With HSE06, we obtain for the (100) surface plane of AgSbS in Pnma (film thickness 6.2 Å) a mean nearest-neighbour (NN) spacing of 2.434 Å, a slab thickness d between the centres of the outermost atoms of 4.256 Å and a shortest interatomic distance of 2.405 Å.
Calculations on the (101) surface plane of Ti4WGe3 in I4/mcm (film thickness 4.5 Å) with r2SCAN yield a mean nearest-neighbour (NN) spacing of 2.551 Å, a slab thickness d between the centres of the outermost atoms of 2.958 Å and a shortest interatomic distance of 2.471 Å.
Calculations on the (010) surface plane of Sr4Ca3Zn2 in C2/m (film thickness 8.5 Å) with r2SCAN yield a mean nearest-neighbour (NN) spacing of 3.210 Å, a slab thickness d between the centres of the outermost atoms of 6.838 Å and a shortest interatomic distance of 2.963 Å.
Calculations on the (110) surface plane of D03 Ta3W (film thickness 9.2 Å) with r2SCAN yield a mean nearest-neighbour (NN) spacing of 2.738 Å, a slab thickness d between the centres of the outermost atoms of 6.884 Å and a shortest interatomic distance of 2.699 Å.
With r2SCAN, we obtain for the (100) surface plane of LaZn3Si in I4mm (film thickness 8.3 Å) a mean nearest-neighbour (NN) spacing of 2.619 Å, a slab thickness d between the centres of the outermost atoms of 6.459 Å and a shortest interatomic distance of 2.415 Å.
With PBEsol, we obtain for a (110)-oriented slab of Mg4In3Ga2 (thickness: approx. 8 Å, indexing: ordered cell, substitution: Cd for outermost In) a mean nearest-neighbour (NN) spacing of 2.798 Å, a height difference Δz between the highest and lowest atoms of 6.070 Å and a shortest interatomic distance between a substituted site and the remainder of the film of 2.739 Å.
With HSE06, we obtain for the (0001) surface of La2O3 in R-3c (7.7 Å film) a mean nearest-neighbour (NN) spacing of 2.288 Å, a slab thickness d between the centres of the outermost atoms of 6.480 Å and a shortest interatomic distance of 2.175 Å.
Calculations on the (010) surface plane of calcium carbonate-IIIb in P-1 (film thickness 12.1 Å) with PBEsol yield a mean nearest-neighbour (NN) spacing of 1.485 Å, a slab thickness d between the centres of the outermost atoms of 11.19 Å and a shortest interatomic distance of 1.255 Å.
With HSE06, we obtain for the (001) surface plane of RhNbO4 in P2/c (film thickness 5.1 Å) a mean nearest-neighbour (NN) spacing of 1.864 Å, a slab thickness d between the centres of the outermost atoms of 4.167 Å and a shortest interatomic distance of 1.807 Å.
With HSE06, we obtain for the (010) surface plane of Ag2SnSSe2 in Cmc2_1 (film thickness 3.6 Å) a mean nearest-neighbour (NN) spacing of 2.436 Å, a slab thickness d between the centres of the outermost atoms of 2.153 Å and a shortest interatomic distance of 2.327 Å.
With r2SCAN, we obtain for the (100) surface plane of Ir2PdSi2 in P4/mbm (film thickness 10.5 Å) a mean nearest-neighbour (NN) spacing of 2.436 Å, a slab thickness d between the centres of the outermost atoms of 8.980 Å and a shortest interatomic distance of 2.389 Å.
With HSE06, we obtain for the (100) surface of SrCuSF in P4/nmm (13.6 Å film) a mean nearest-neighbour (NN) spacing of 2.362 Å, a slab thickness d between the centres of the outermost atoms of 12.50 Å and a shortest interatomic distance of 2.237 Å.